According to harmonic transition-state theory on rev-vdW-DF2, the reaction Ir(cod)(Cp)* + O* → Ir(cyclo[CCH2CH2CHCHCH2CH2CH])(Cp)* + OH* on Ir(211) precovered with 7.7 O per nm² (1.82 nm² cell, cod: 1,5-cyclooctadiene) (remark: this method missed its lab check on clean surfaces' barriers; may be too fast, as any rise to the separated fragments isn't counted) has a lg(kf/s⁻¹) at 200 °C, site-normalised, unit coverages of 4.4, a lg(kf/s⁻¹) at 300 °C, site-normalised, unit coverages of 5.9 and a lg(kf/s⁻¹) at 400 °C, site-normalised, unit coverages of 7.1.
According to harmonic transition-state theory on r2SCAN+rVV10//rev-vdW-DF2, the reaction MoO2(acac)2* → MoO2(CH3C(O)CC(CH3)O)(acac)* + H* on Mo(110) precovered with 14.3 Zn per nm² (1.75 nm² cell, acac: acetylacetonate) (remark: the same calculation in rev-vdW-DF2 missed its lab check on clean surfaces' barriers; may be too fast, as any rise to the separated fragments isn't counted) has a log10(kf/s⁻¹) at 200 °C of -8.3, a log10(kf/s⁻¹) at 300 °C of -4.7, a log10(kf/s⁻¹) at 400 °C of -2.1 and a log10 of the fraction of gas-phase collisions with the surface that lead to reaction at 300 °C of -3.2.
According to harmonic transition-state theory on r2SCAN+rVV10//rev-vdW-DF2, N2H4(ads) → NH2NH(ads) + H(ads) on Ru(0001) at a CH2CHCHCH2 precoverage of 2.0 nm⁻² (1.02 nm² cell) (remark: the same calculation in rev-vdW-DF2 missed its lab check on clean surfaces' barriers) has a log10(kf/s⁻¹) at 200 °C of 7.3, a log10(kf/s⁻¹) at 300 °C of 8.4, a log10(kf/s⁻¹) at 400 °C of 9.2 and a log10 of the reverse rate constant in s⁻¹ at 300 °C, per site at unit coverages of 0.0.
According to harmonic transition-state theory on optB88-vdW//rev-vdW-DF2, the reaction SiCl* + H* → HCl* + Si* on Rh(100) (remark: the same calculation in rev-vdW-DF2 missed its lab check on barriers; the path's real top is probably higher; probably too high; only an estimate, as no saddle converged; a reactant or product has no intact minimum) has a lg(kf/s⁻¹) at 200 °C, site-normalised, unit coverages of -4.8, a lg(kf/s⁻¹) at 300 °C, site-normalised, unit coverages of -1.4 and a lg(kf/s⁻¹) at 400 °C, site-normalised, unit coverages of 1.0.
At the harmonic transition-state theory on r2SCAN+rVV10//rev-vdW-DF2 level, bromine transfer from SiBrI2* to the Sc/Si-terminated ScSi(010) surface (c < a < b axis convention) to give SiI2* and Br* (remark: the same calculation in rev-vdW-DF2 missed its lab check on barriers; the saddle is mainly another motion than the bond's breaking; a reactant or product has no intact minimum; further bonds break past the saddle) shows a log10(kf/s⁻¹) at 200 °C of 12.2, a log10(kf/s⁻¹) at 300 °C of 12.2 and a log10(kf/s⁻¹) at 400 °C of 12.2.
According to harmonic transition-state theory on optB88-vdW//rev-vdW-DF2, CH3CH(CH3)OH(ads) → CH3CH(CH2)OH(ads) + H(ads) on the Pt(111) surface (remark: the same calculation in rev-vdW-DF2 missed its lab check on barriers) has a log10(kf/s⁻¹) at 200 °C of 3.7, a log10(kf/s⁻¹) at 300 °C of 5.2, a log10(kf/s⁻¹) at 400 °C of 6.2, a log10 of the reverse rate constant in s⁻¹ at 300 °C, per site at unit coverages of 5.3 and a log10 of the fraction of gas-phase collisions with the surface that lead to reaction at 300 °C of -4.6.
According to harmonic transition-state theory on optB88-vdW//rev-vdW-DF2, the surface reaction AlI3* + CuCl* → AlClI3* + Cu* on an Al/Cu-terminated η2-CuAl(001) slab in the b < c < a axis setting (remark: the same calculation in rev-vdW-DF2 missed its lab check on barriers; the barrier may be too low, as DFT didn't follow the whole path) has a lg(kf/s⁻¹) at 200 °C, site-normalised, unit coverages of 9.0, a lg(kf/s⁻¹) at 300 °C, site-normalised, unit coverages of 9.7, a lg(kf/s⁻¹) at 400 °C, site-normalised, unit coverages of 10.1 and a log10 of the reverse rate constant in s⁻¹ at 300 °C, per site at unit coverages of 11.5.
At the harmonic transition-state theory on optB88-vdW//rev-vdW-DF2 level, H loss from adsorbed AlH(CH3)2 to give Al(CH3)2* and H* on the Al/Sc termination of Al3Sc(111) after preadsorption of 8.6 Br atoms nm⁻² (1.16 nm² cell) (remark: the same calculation in rev-vdW-DF2 missed its lab check on clean surfaces' barriers; the saddle has no imaginary mode on a rigid slab) shows a log10(kf/s⁻¹) at 200 °C of 12.7, a log10(kf/s⁻¹) at 300 °C of 12.6 and a log10(kf/s⁻¹) at 400 °C of 12.6.